crystal & symmetry & case & theory & remark & result \\
\hline
Pd$_{4}$Sr$_{2}$As$_{2}$SbP & P4mm & 1/1 SL & PBEsol & - & density of states within about 0.4 eV of the Fermi level 0.451 states/eV per atom \\
Zn$_{2}$NiPd & Pmmm & - & PBEsol & - & density of states within about 0.4 eV of the Fermi level 0.320 states/eV per atom \\
WC-type TaC & - & - & r²SCAN & - & density of states within about 0.4 eV of the Fermi level 0.729 states/eV per atom \\
TaNbW2Mo2 & Amm2 & 1 + 1 superlattice & LDA & - & density of states within about 0.4 eV of the Fermi level 0.501 states/eV per atom \\
Co$_{2}$NiTiSi$_{2}$ & P2$_{1}$/c & 2/2 SL & PBEsol & - & density of states within about 0.4 eV of the Fermi level 0.749 states/eV per atom \\
CuCoAs$_{2}$P$_{2}$ & P$\bar{1}$ & 2/2 SL & WC & - & density of states within about 0.4 eV of the Fermi level 0.323 states/eV per atom \\
LaCeCu2Sn2 & P-3m1 & 1 + 1 superlattice & PBEsol & doubtful: the average over energy may be far from the value at the Fermi level itself, and can even change the other way & density of states within about 0.4 eV of the Fermi level 1.267 states/eV per atom; spin polarisation near the Fermi level 48.06 % \\
MoTiSiGe & P$\bar{6}$m2 & 4/4 SL & r²SCAN & - & density of states within about 0.4 eV of the Fermi level 0.540 states/eV per atom \\
HfFeNi & Imma & 1 + 1 superlattice & LDA & - & density of states within about 0.4 eV of the Fermi level 1.114 states/eV per atom; spin polarisation near the Fermi level -31.45 %; largest spin moment on one atom 1.505 μB \\
CoCuAl2 & P21 & - & LDA & - & density of states within about 0.4 eV of the Fermi level 0.394 states/eV per atom \\
Ni$_{2}$Co$_{2}$Si$_{3}$Ge & Pm & - & PBEsol & - & density of states within about 0.4 eV of the Fermi level 0.383 states/eV per atom \\
Li2InSb & P4/mmm & - & revPBE & - & density of states within about 0.4 eV of the Fermi level 0.297 states/eV per atom \\
MoNbSSeTe$_{2}$ & P3m1 & 2/2 SL & rev-vdW-DF2 & - & density of states within about 0.4 eV of the Fermi level 0.454 states/eV per atom; spin polarisation near the Fermi level -2.59 %; largest spin moment on one atom 0.151 μB \\
VTiO$_{4}$ & Pnc2 & - & SCAN & - & density of states within about 0.4 eV of the Fermi level 0.226 states/eV per atom; spin polarisation near the Fermi level 99.73 %; largest spin moment on one atom 1.012 μB \\
D0a Ni$_{3}$Mo & - & - & WC & - & density of states within about 0.4 eV of the Fermi level 0.837 states/eV per atom \\
Nb$_{2}$CN & P$\bar{6}$m2 & 3/3 SL & PBE & - & density of states within about 0.4 eV of the Fermi level 0.491 states/eV per atom \\
TiZrSiGe & Pm & - & LDA & - & density of states within about 0.4 eV of the Fermi level 0.372 states/eV per atom \\
ReO3-type MoO$_{3}$ & Pm$\bar{3}$m & - & revPBE & doubtful & density of states within about 0.4 eV of the Fermi level 0.226 states/eV per atom \\
Al$_{2}$Ni$_{2}$RuCuTi$_{2}$ & P4mm & 2/2 SL & PBE & - & density of states within about 0.4 eV of the Fermi level 0.626 states/eV per atom; spin polarisation near the Fermi level 2.97 %; largest spin moment on one atom 0.191 μB \\
Al$_{4}$Ba & I4/mmm & - & WC & - & density of states within about 0.4 eV of the Fermi level 0.288 states/eV per atom \\
Ag$_{4}$ThLa & P6/mmm & 2/2 SL & r²SCAN & - & density of states within about 0.4 eV of the Fermi level 0.718 states/eV per atom \\
CrTiN$_{2}$ & P4/mmm & - & TPSS & - & density of states within about 0.4 eV of the Fermi level 0.331 states/eV per atom; spin polarisation near the Fermi level -17.77 %; largest spin moment on one atom 2.421 μB \\
Pd$_{2}$Ni$_{2}$SiGe$_{3}$ & Pm & 1/1 SL & PBEsol & - & density of states within about 0.4 eV of the Fermi level 0.312 states/eV per atom \\
Pb$_{4}$Zn & Ccce & - & RPBE & doubtful & density of states within about 0.4 eV of the Fermi level 0.440 states/eV per atom \\
SnSb & P6/mmm & 2/2 SL & TPSS & - & density of states within about 0.4 eV of the Fermi level 0.559 states/eV per atom \\
TaVO$_{4}$ & I$\bar{4}$m2 & - & PBE & - & density of states within about 0.4 eV of the Fermi level 0.415 states/eV per atom; spin polarisation near the Fermi level 90.63 %; largest spin moment on one atom 2.053 μB \\
NiCoSi$_{4}$ & R$\bar{3}$m & - & r²SCAN & - & density of states within about 0.4 eV of the Fermi level 0.168 states/eV per atom \\
ZrPtSi2 & Pmn21 & - & PBEsol & - & density of states within about 0.4 eV of the Fermi level 0.337 states/eV per atom \\
Pb$_{2}$CGe & P6$_{3}$mc & - & PBE & - & density of states within about 0.4 eV of the Fermi level 0.373 states/eV per atom \\
NiPt$_{2}$TiSi$_{4}$ & Pm & - & WC & doubtful: the average over energy may be far from the value at the Fermi level itself, and can even change the other way & density of states within about 0.4 eV of the Fermi level 0.539 states/eV per atom \\
Ru$_{2}$Cu$_{2}$NbTaTi$_{2}$ & Pmmm & 1/1 SL & r²SCAN & - & density of states within about 0.4 eV of the Fermi level 0.663 states/eV per atom \\
Au3CuSn4 & P2/m & - & PBE+D3(BJ) & - & density of states within about 0.4 eV of the Fermi level 0.349 states/eV per atom \\